First-principles data

ωB97M-V/SMD//B3LYP-D4 run on IM2 along the aqueous-phase pathway for Si–N bond breaking by the HF₂⁻ anion in the Si(NH₂)₂F-NHSiH₃ cluster model of silicon nitride, 3 further explicit waters, etchant at 1 mol/L, associative path; at this point: adduct finished: Wiberg bond index (WBI) for the Si-N bond to the departing group = 0.60, IAO charge on the central Si atom = 1.84 e, charge of the departing N atom in the intrinsic atomic orbital basis = -1.17 e
ωB97M-V/SMD//B3LYP-D4 run on transition state 1 of the aqueous Si(NH₂)₂(OH)-NHSiH₃ + NH₃ reaction (Si-N cleavage, silicon nitride cluster model), 3 further explicit waters, etchant at 1 mol/L, associative path; at this point: Si-N forms finished: Wiberg bond index (WBI) for the Si-N bond to the departing group = 0.77, IAO charge on the central Si atom = 1.77 e, charge of the departing N atom in the intrinsic atomic orbital basis = -1.19 e, WBI(Si–N, forming) = 0.14
ωB97M-V/SMD//B3LYP-D4 run on second transition state in the aqueous cleavage of the Si-N bond of Si(OH)3-NH2 (a cluster model of silicon nitride) by F⁻ with NH4⁺, 3 further explicit waters, etchant at 1 mol/L, its parts already together, associative path; at this point: Si-N breaks finished: Wiberg bond index (WBI) for the Si-N bond to the departing group = 0.13, IAO charge on the central Si atom = 1.95 e, charge of the departing N atom in the intrinsic atomic orbital basis = -0.84 e
ωB97M-V/SMD//B3LYP-D4 run on first intermediate of aqueous Si-N bond cleavage by H2O, assisted by H₂SO₄, in Si(OH)₃-NH₂ (silicon nitride cluster model), 3 further explicit waters, etchant at 1 mol/L, its parts already together, associative path; at this point: adduct finished: Wiberg bond index (WBI) for the Si-N bond to the departing group = 0.45, IAO charge on the central Si atom = 1.87 e, charge of the departing N atom in the intrinsic atomic orbital basis = -0.76 e
ωB97M-V/SMD//B3LYP-D4 run on fourth transition state in the aqueous cleavage of the Si-N bond of Si(NH2)3-NHSiH3 (a cluster model of silicon nitride) by HF with HCl, 3 further explicit waters, etchant at 1 mol/L, its parts already together, associative path; at this point: H transfer finished: Wiberg bond index (WBI) for the Si-N bond to the departing group = 0.54, IAO charge on the central Si atom = 1.78 e, charge of the departing N atom in the intrinsic atomic orbital basis = -1.02 e
ωB97M-V/SMD//B3LYP-D4 run on second intermediate in the aqueous cleavage of the Si-N bond of SiF3-N(SiH3)2 (a cluster model of silicon nitride) by acid hydrolysis with H3O⁺, 3 further explicit waters, etchant at 1 mol/L, associative path; at this point: adduct finished: Wiberg bond index (WBI) for the Si-N bond to the departing group = 0.74, IAO charge on the central Si atom = 1.96 e, charge of the departing N atom in the intrinsic atomic orbital basis = -1.34 e, new-bond Si–O Wiberg index = 0.64
ωB97M-V/SMD//B3LYP-D4 run on transition state 1 of the aqueous Si(OH)₂F-NHSiH₃ + HF reaction (Si-N cleavage, silicon nitride cluster model), 3 further explicit waters, etchant at 1 mol/L, associative path; at this point: Si-F forms and 2 H transfers finished: Wiberg bond index (WBI) for the Si-N bond to the departing group = 0.74, IAO charge on the central Si atom = 1.93 e, charge of the departing N atom in the intrinsic atomic orbital basis = -1.19 e, WBI(Si–F, forming) = 0.14
ωB97M-V/SMD//B3LYP-D4 run on fourth transition state in the aqueous cleavage of the Si-N bond of Si(NH2)2(OH)-NHSiH3 (a cluster model of silicon nitride) by water (helped by H2SO4), 3 further explicit waters, etchant at 1 mol/L, its parts already together, associative path; at this point: H transfer finished: Wiberg bond index (WBI) for the Si-N bond to the departing group = 0.47, IAO charge on the central Si atom = 1.81 e, charge of the departing N atom in the intrinsic atomic orbital basis = -0.94 e
ωB97M-V/SMD//B3LYP-D4 run on first intermediate in the aqueous cleavage of the Si-N bond of Si(OH)2F-NHSiH3 (a cluster model of silicon nitride) by acid hydrolysis with H3O⁺, 3 further explicit waters, etchant at 1 mol/L, associative path; at this point: adduct finished: Wiberg bond index (WBI) for the Si-N bond to the departing group = 0.46, IAO charge on the central Si atom = 1.92 e, charge of the departing N atom in the intrinsic atomic orbital basis = -0.94 e
ωB97M-V/SMD//B3LYP-D4 run on the second transition state in the aqueous cleavage of the Si-N bond of Si(NH2)3-NHSiH3 (a cluster model of silicon nitride) by F⁻ with NH4⁺, 3 further explicit waters, etchant at 1 mol/L, its parts already together, associative path; at this point: H transfer finished: Wiberg bond index (WBI) for the Si-N bond to the departing group = 0.48, IAO charge on the central Si atom = 1.75 e, charge of the departing N atom in the intrinsic atomic orbital basis = -1.07 e
ωB97M-V/SMD//B3LYP-D4 run on second transition state in the aqueous cleavage of the Si-N bond of Si(NHSiH3)(OH)2-NHSiH3 (a cluster model of silicon nitride) by acid hydrolysis with H3O⁺, 3 further explicit waters, etchant at 1 mol/L, associative path; at this point: H transfer finished: Wiberg bond index (WBI) for the Si-N bond to the departing group = 0.77, IAO charge on the central Si atom = 1.81 e, charge of the departing N atom in the intrinsic atomic orbital basis = -1.19 e
ωB97M-V/SMD//B3LYP-D4 run on second transition state in the aqueous cleavage of the Si-N bond of Si(NH2)2F-NHSiH3 (a cluster model of silicon nitride) by water, 4 further explicit waters, in pure water, associative path; at this point: H transfer finished: Wiberg bond index (WBI) for the Si-N bond to the departing group = 0.76, IAO charge on the central Si atom = 1.80 e, charge of the departing N atom in the intrinsic atomic orbital basis = -1.19 e
ωB97M-V/SMD//B3LYP-D4 run on second transition state in the aqueous cleavage of the Si-N bond of Si(NH2)2(OH)-NHSiH3 (a cluster model of silicon nitride) by HO2⁻ (keeping its O-O bond), 3 further explicit waters, etchant at 1 mol/L, associative path; at this point: H transfer finished: Wiberg bond index (WBI) for the Si-N bond to the departing group = 0.48, IAO charge on the central Si atom = 1.73 e, charge of the departing N atom in the intrinsic atomic orbital basis = -1.05 e
ωB97M-V/SMD//B3LYP-D4 run on third transition state in the aqueous cleavage of the Si-N bond of Si(NH2)2F-NHSiH3 (a cluster model of silicon nitride) by acetic acid, 3 further explicit waters, etchant at 1 mol/L, associative path; at this point: 2 H transfers finished: Wiberg bond index (WBI) for the Si-N bond to the departing group = 0.78, IAO charge on the central Si atom = 1.81 e, charge of the departing N atom in the intrinsic atomic orbital basis = -1.18 e
ωB97M-V/SMD//B3LYP-D4 run on second intermediate in the aqueous cleavage of the Si-N bond of Si(OH)3-N(SiH3)2 (a cluster model of silicon nitride) by water (helped by ethylenediamine), 3 further explicit waters, etchant at 1 mol/L, associative path; at this point: adduct finished: Wiberg bond index (WBI) for the Si-N bond to the departing group = 0.37, IAO charge on the central Si atom = 1.84 e, charge of the departing N atom in the intrinsic atomic orbital basis = -1.12 e
ωB97M-V/SMD//B3LYP-D4 run on third transition state in the aqueous cleavage of the Si-N bond of Si(NH2)2F-NHSiH3 (a cluster model of silicon nitride) by OH⁻ with N(CH3)4⁺, 3 further explicit waters, etchant at 1 mol/L, its parts already together, associative path; at this point: Si-N breaks finished: Wiberg bond index (WBI) for the Si-N bond to the departing group = 0.20, IAO charge on the central Si atom = 1.82 e, charge of the departing N atom in the intrinsic atomic orbital basis = -0.97 e